Computed values

formula	method	remark	formation energy w.r.t. CH₄(g) + H₂(g) [eV]
cyclo[C(CC)CCC(CH)CHCH](ads) on Ru(101̄5)	RPBE//rev-vdW-DF2	the same calculation in rev-vdW-DF2 missed its lab check	12.40
Al/Sc-terminated Al₃Sc(111) with adsorbed CH₃C	r2SCAN+rVV10//rev-vdW-DF2	the same calculation in rev-vdW-DF2 missed its lab check	2.21